Calculated properties

CoSmSrO4 (space group I4mm) | r2SCAN+U | mass per unit volume: 7.04 g/cm^3 | E_hull (compound itself excluded from the hull): 0 meV atom⁻¹
V5Se4 (space group C2/m) | DFT (r2SCAN) | mass per unit volume: 5.73 g/cm^3 | E_hull (compound itself excluded from the hull): 63 meV atom⁻¹ | cohesive energy per atom: 4.60 eV/atom | D(EF): 0.02 per eV per atom
TeSe (space group P1) | r2SCAN+rVV10 | mass per unit volume: 5.69 g/cm^3 | E_hull (compound itself excluded from the hull): 2 meV atom⁻¹ | cohesive energy per atom: 2.62 eV/atom
Pt2TlSe3 (space group P-3m1) | DFT (r2SCAN) | mass per unit volume: 9.51 g/cm^3 | E_hull (compound itself excluded from the hull): -61 meV atom⁻¹ | cohesive energy per atom: 4.03 eV/atom
AlGa3P4 (space group I-42m) | r2SCAN+rVV10 | mass per unit volume: 3.70 g/cm^3 | E_hull (compound itself excluded from the hull): 3 meV atom⁻¹ | cohesive energy per atom: 3.94 eV/atom
double perovskite WMnCa2O6 | r2SCAN+U | mass per unit volume: 5.72 g/cm^3 | E_hull (compound itself excluded from the hull): -17 meV atom⁻¹
AuZnCuSiTe4 (space group I-4) | r2SCAN+rVV10 | mass per unit volume: 6.53 g/cm^3 | E_hull (compound itself excluded from the hull): 57 meV atom⁻¹ | cohesive energy per atom: 3.21 eV/atom
Zn2ZrGe2 (space group Cmcm) | r2SCAN+rVV10 | mass per unit volume: 7.44 g/cm^3 | E_hull (compound itself excluded from the hull): 24 meV atom⁻¹ | cohesive energy per atom: 3.86 eV/atom | D(EF): 0.28 per eV per atom
PtLaGe (space group I4_1md) | DFT (r2SCAN) | mass per unit volume: 9.76 g/cm^3 | E_hull (compound itself excluded from the hull): -69 meV atom⁻¹ | cohesive energy per atom: 5.70 eV/atom | D(EF): 0.56 per eV per atom
chalcopyrite cadmium tin phosphide (space group I-42d) | r2SCAN+rVV10 | mass per unit volume: 4.82 g/cm^3 | E_hull (compound itself excluded from the hull): -31 meV atom⁻¹ | cohesive energy per atom: 3.14 eV/atom [experiment: density = 4.85 g/cm³ (chalcopyrite, 298 K, X-ray)]
CuGd3O6 (space group Amm2) | r2SCAN+U | mass per unit volume: 7.27 g/cm^3 | E_hull (compound itself excluded from the hull): 64 meV atom⁻¹
In2MoO6 (space group P321) | r2SCAN+rVV10 | mass per unit volume: 6.43 g/cm^3 | E_hull (compound itself excluded from the hull): 20 meV atom⁻¹ | cohesive energy per atom: 5.13 eV/atom
ZnPdHo (space group P-62m) | DFT (r2SCAN) | mass per unit volume: 9.77 g/cm^3 | E_hull (compound itself excluded from the hull): 13 meV atom⁻¹ | D(EF): 0.68 per eV per atom
CuPtSr2 (space group R3m) | optB86b-vdW | mass per unit volume: 5.78 g/cm^3 | E_hull (compound itself excluded from the hull): 60 meV atom⁻¹ | D(EF): 0.72 per eV per atom
Sr6K (space group R-3) | DFT (r2SCAN) | mass per unit volume: 2.30 g/cm^3 | cohesive energy per atom: 1.62 eV/atom | D(EF): 0.68 per eV per atom
InCdAgSe3 (space group Cm) | r2SCAN+rVV10 | mass per unit volume: 5.67 g/cm^3 | E_hull (compound itself excluded from the hull): 14 meV atom⁻¹ | cohesive energy per atom: 3.10 eV/atom
NbTa4Ge3 (space group I4/mcm) | DFT (r2SCAN) | mass per unit volume: 13.03 g/cm^3 | E_hull (compound itself excluded from the hull): 29 meV atom⁻¹ | cohesive energy per atom: 6.65 eV/atom | D(EF): 0.42 per eV per atom
In2CaSb2 (space group P6_3/mmc) | r2SCAN+rVV10 | mass per unit volume: 5.38 g/cm^3 | E_hull (compound itself excluded from the hull): -16 meV atom⁻¹ | cohesive energy per atom: 3.19 eV/atom | D(EF): 0.03 per eV per atom
TaTe5 (space group Cmcm) | rev-vdW-DF2 | mass per unit volume: 7.37 g/cm^3 | E_hull (compound itself excluded from the hull): 62 meV atom⁻¹ | D(EF): 0.51 per eV per atom
Os3Si7 (space group Im-3m) | DFT (r2SCAN) | mass per unit volume: 8.48 g/cm^3 | E_hull (compound itself excluded from the hull): 194 meV atom⁻¹ | cohesive energy per atom: 5.94 eV/atom | D(EF): 0.40 per eV per atom
tin telluride (space group Cmcm) | r2SCAN+rVV10 | mass per unit volume: 6.46 g/cm^3 | E_hull (compound itself excluded from the hull): 26 meV atom⁻¹ | cohesive energy per atom: 3.24 eV/atom [experiment: SnTe (Fm-3m): cohesive energy = 568 kJ/mol, or 2.94 eV per atom (heats of formation); SnTe (NaCl type, Fm-3m): density = 6.43 g/cm³]
NbLiB4 (space group P6/mmm) | DFT (r2SCAN) | mass per unit volume: 4.26 g/cm^3 | E_hull (compound itself excluded from the hull): 36 meV atom⁻¹ | cohesive energy per atom: 5.98 eV/atom | D(EF): 0.10 per eV per atom
Ir6Th2B (space group Fm-3m) | DFT (r2SCAN) | mass per unit volume: 18.24 g/cm^3 | E_hull (compound itself excluded from the hull): -22 meV atom⁻¹ | cohesive energy per atom: 7.54 eV/atom | D(EF): 0.59 per eV per atom
LiSr4B3N6 (space group Im-3m) | r2SCAN+rVV10 | mass per unit volume: 3.86 g/cm^3 | E_hull (compound itself excluded from the hull): -42 meV atom⁻¹ | cohesive energy per atom: 5.40 eV/atom [experiment: density = 3.797 g/cm³ (cubic, X-ray density)]
NbCu2KSe4 (space group Ama2) | DFT (r2SCAN) | mass per unit volume: 4.57 g/cm^3 | E_hull (compound itself excluded from the hull): -2 meV atom⁻¹ | cohesive energy per atom: 4.02 eV/atom
ZnSr2SbP (space group P-6m2) | r2SCAN+rVV10 | mass per unit volume: 4.64 g/cm^3 | E_hull (compound itself excluded from the hull): 237 meV atom⁻¹ | cohesive energy per atom: 3.22 eV/atom | D(EF): 0.50 per eV per atom
Re2MgBa3O9 (space group P-3m1) | DFT (r2SCAN) | mass per unit volume: 8.00 g/cm^3 | E_hull (compound itself excluded from the hull): 9 meV atom⁻¹ | cohesive energy per atom: 5.78 eV/atom
IrSbSe4 (space group C2/m) | r2SCAN+rVV10 | mass per unit volume: 7.30 g/cm^3 | E_hull (compound itself excluded from the hull): -20 meV atom⁻¹ | cohesive energy per atom: 3.89 eV/atom
WBaN3 (space group C2/m) | DFT (r2SCAN) | mass per unit volume: 7.14 g/cm^3 | E_hull (compound itself excluded from the hull): 46 meV atom⁻¹ | cohesive energy per atom: 5.66 eV/atom
TiCaN2 (space group P4/nmm) | r2SCAN+rVV10 | mass per unit volume: 3.61 g/cm^3 | E_hull (compound itself excluded from the hull): -85 meV atom⁻¹ | cohesive energy per atom: 5.88 eV/atom
AgPtO2 (space group P2/m) | DFT (r2SCAN) | mass per unit volume: 10.31 g/cm^3 | E_hull (compound itself excluded from the hull): 40 meV atom⁻¹ | cohesive energy per atom: 3.98 eV/atom
InBaAs (space group Pnma) | r2SCAN+rVV10 | mass per unit volume: 5.73 g/cm^3 | E_hull (compound itself excluded from the hull): -19 meV atom⁻¹ | cohesive energy per atom: 3.66 eV/atom | D(EF): 0.08 per eV per atom